{"compound": "germanium (space group Fd-3m) with a substitutional vanadium concentration of 1.4×10²¹ atoms/cm³ (3.12 at.%)", "system": "neutral dopants in a periodic supercell, undoped r2SCAN lattice parameters", "method": "r2SCAN", "remark": "not checked against measurements", "calculated change in the band gap from the dopants' lattice strain alone [eV]": -0.021}